DFT results

r2SCAN meta-GGA run on Ti2Ni (110) surface (Fd-3m, No. 227) finished: surface energy γ = 2.18 J/m^2